Simulation summary

PrRhIn5 (P4/mmm) was studied in r2SCAN, where its Rh–In nearest-neighbor distance equals 2.76 angstrom, its first-neighbor distance r(In–In) equals 2.94 angstrom and its Pr–In nearest-neighbor distance equals 3.30 angstrom.
Within r2SCAN, Sr3Pt2Ge4 (C2/m) is found to have a reflectance at a wavelength of 450 nm of 43 %, a reflectance at a wavelength of 550 nm of 46 %, a reflectance at a wavelength of 633 nm of 41 % and a reflectance at a wavelength of 650 nm of 41 %.
KNa2BN2 (I4/mmm) was studied in r2SCAN, where its zz component of the K electric-field-gradient tensor in its principal axis system equals 2.32 ×10²¹ V/m², its (V_xx − V_yy)/V_zz at the K site equals 0.00, its unsigned quadrupole coupling constant (QCC) of K equals 3.39 MHz, its highest ν_NQR(K) equals 1.69 MHz, its zz component of the Na electric-field-gradient tensor in its principal axis system equals 0.62 ×10²¹ V/m² and its (V_xx − V_yy)/V_zz at the Na site equals 0.00.
Within r²SCAN+U, In2CrF8 (C2/m) is found to have a m_e* along b of 0.48 m_e, a m_e* (4° from [100]) of 0.52 m_e and an electron effective mass at 4° from the normal to the ab plane of 0.58 m_e.